| Compound | Space group | Method | Enthalpy of mixing ΔH_mix from the P63/mmc end members Nb2Mn3Al and Nb2Fe3Al [meV/atom] | Poisson's ratio (Hill) | Polycrystalline longitudinal sound velocity [km s⁻¹] | Polycrystalline transverse sound velocity [km s⁻¹] | Debye temperature (elastic) [K] |
|---|---|---|---|---|---|---|---|
| Nb4MnFe5Al2 | Amm2 | DFT-PBEsol | -2.262 | 0.282 | 6.681 | 3.679 | 515.5 |
| Nb2MnFe2Al | Cmcm | DFT-PBEsol | -3.883 | 0.284 | 6.702 | 3.680 | 515.4 |